{"compound": "Zr6CO2(10-10) slab", "space_group": "P-31m, #162", "system": "slab thickness = 9.7 Å", "method": "DFT-PBEsol", "mean density of states in a window of roughly ±0.2 eV centred on EF [states/eV per atom]": 0.884}
{"compound": "IrRh2(001) slab", "space_group": "I41/amd, #141", "system": "slab thickness = 22.8 Å", "method": "r2SCAN+SOC", "mean density of states in a window of roughly ±0.2 eV centred on EF [states/eV per atom]": 1.267}
{"compound": "Mg4SnSb(101) slab", "space_group": "P4/mmm, #123", "system": "slab thickness = 3.9 Å", "method": "DFT (LDA)", "mean density of states in a window of roughly ±0.2 eV centred on EF [states/eV per atom]": 0.432}
{"compound": "Co3Pd", "space_group": "P63/mmc, #194", "method": "PBEsol+SOC", "mean density of states in a window of roughly ±0.2 eV centred on EF [states/eV per atom]": 0.722, "maximum spin magnetic moment on a single atom [μB]": 1.781, "maximum absolute local orbital moment [μB]": 0.077}
{"compound": "HfPtSi(010) slab", "space_group": "P21/m, #11", "system": "slab thickness = 7.8 Å", "method": "rev-vdW-DF2", "mean density of states in a window of roughly ±0.2 eV centred on EF [states/eV per atom]": 0.595}
{"compound": "In2AsSb", "space_group": "P4/nmm", "system": "(100) surface, 11.3 Å film", "method": "DFT-HSE06", "mean density of states in a window of roughly ±0.2 eV centred on EF [states/eV per atom]": 0.358}
{"compound": "Nb2MoCo(110) slab", "space_group": "P4/mmm, #123", "system": "slab thickness = 6.7 Å", "method": "DFT-PBEsol", "mean density of states in a window of roughly ±0.2 eV centred on EF [states/eV per atom]": 1.097, "degree of spin polarisation around EF [%]": 0.97, "maximum spin magnetic moment on a single atom [μB]": 0.898}
{"compound": "Cu2SbTe3(010) slab", "space_group": "Cc, #9", "system": "slab thickness = 7.3 Å", "method": "DFT-r2SCAN", "mean density of states in a window of roughly ±0.2 eV centred on EF [states/eV per atom]": 0.701}
{"compound": "ordered W0.5Mo0.5C(100) slab", "space_group": "Imm2, #44", "system": "slab thickness = 4.3 Å", "method": "DFT-PBEsol", "mean density of states in a window of roughly ±0.2 eV centred on EF [states/eV per atom]": 0.741}
{"compound": "CaPtZn2(11-20) slab", "space_group": "R3m, #160", "system": "slab thickness = 8.7 Å", "method": "DFT-r2SCAN", "mean density of states in a window of roughly ±0.2 eV centred on EF [states/eV per atom]": 0.477}
{"compound": "Au4Cu(101) slab", "space_group": "I4/mmm, #139", "system": "slab thickness = 11.3 Å", "method": "DFT-r2SCAN", "mean density of states in a window of roughly ±0.2 eV centred on EF [states/eV per atom]": 0.283}
{"compound": "La2Y2Ge2O(100) slab", "space_group": "I4/mmm, #139", "system": "slab thickness = 9.1 Å", "method": "r2SCAN+D3(BJ)-ATM", "mean density of states in a window of roughly ±0.2 eV centred on EF [states/eV per atom]": 0.844}